Simulation summary

the study of doping limits (r2SCAN, against HSE06's band edges) predicts that ZnO (zinc oxide) has a p-type doping limit above the valence-band top of 0.02 eV and a n-type doping limit below the conduction-band bottom of -1.86 eV.
r2SCAN+rVV10 predicts that tetragonal CuKTe2 in P4_2/ncm has a volume of 32 Å³/atom.
DFT-r2SCAN gives interstitial Ne in ScSi3 in Cmcm a volume that one added Ne atom takes up of 21.3 Å³ and a change of the cell's net moment with one Ne atom added of 0.00 μB.
revTPSS gives orthorhombic Co2TaZr2 in Immm a magnetic moment of 0.0 μB/atom.
DFT-HSE06 predicts that tetragonal GeMg2P4Sn in I-4 has a calculated least direct gap of 2.27 eV, a density of 3.22 g/cm³ and an energy above competing phases of 6 meV/atom.
DFT-r2SCAN gives cubic NTi3V3 in Fd-3m a magnetic moment of 0.0 μB/atom.
r2SCAN+rVV10 gives orthorhombic Ba3Bi3Sc in Cmce a formation energy of -1.1 eV/atom.
DFT-HSE06 predicts that rhombohedral GeLa2MgO6 in R-3 has a calculated band gap of 6.0 eV.
RPBE predicts that a (11-21)-oriented hexagonal As2GeHf3Ru3 surface in P-62m (slab: large) has an adsorption energy of F by RPBE of -1.87 eV.
DFT-PBEsol gives tetragonal AlFe5Si4 in P4/mmm a formation energy of -0.6 eV/atom.
DFT-r2SCAN predicts that a (20-1)-oriented monoclinic Ge2IrMg2 surface in C2/m has a surface energy of 0.9 J/m2.
r2SCAN+rVV10, Reuss's bound at 300 K predicts that tetragonal Ag2CdGeTe4 in I-4 has a Reuss bulk modulus at 300 K by r2SCAN of 44.9 GPa.
r2SCAN+rVV10 gives the (001) surface of SrAl2O4 in P21 (remark: from the mean of two faces 1.4 eV apart; about 0.7 eV more on a face of like energy) a semilocal electron affinity of 1.69 eV and a semilocal ionisation energy of 6.58 eV.
RPBE gives a (001)-oriented orthorhombic B3Ir4Zn surface in Pmmm an adsorption energy of H by RPBE of -0.08 eV.
r2SCAN+rVV10 predicts that cubic strontium zirconate has a calculated band gap of 3.9 eV.
DFT-HSE06 gives monoclinic Al2GaP3 in Cc a volume of 20 Å³/atom.